Calculated properties

low-quartz SiO$_2$ (0001) surface covered with geminal silanols at 9.7 OH groups per nm², etch step (*O)SiCl3 + HCl(g) + H2O(g) → *OH + H2O(g) + SiCl4(g) (HCl breaking the last Si-O back bond, with H2O as the proton's relay; once the site has reacted with 1 HCl), simulation cell of 1.44 nm² by rev-vdW-DF2//r2SCAN+rVV10 (remark: r2SCAN+rVV10 missed its lab check on barriers; a higher saddle may lie on the way; a proton is already shared or passed in the adsorbed state) -> activation barrier (from the adsorbed state) 1.35 eV
Ge(100)-(2×1) fully covered by OH–Ge–Ge–H dimers, all oriented the same way within the row, etch step (*Ge)2(*GeH)Ge(OH) + HF(g) → (*Ge)(*GeH)GeF(OH) + *GeH (HF breaking the Ge-Ge back bond), Ge centre, initial d(Ge–O) = 1.80 Å, d(Ge–Ge) = 2.44, 2.45, 2.52 Å, breaking the bond initially 2.44 Å long, 1.28 nm² cell by r2SCAN+rVV10 (remark: this method missed its lab check on barriers) -> activation barrier (from the adsorbed state) 1.84 eV, transition-state energy (relative to the separated reactants) 1.01 eV, reverse barrier 1.14 eV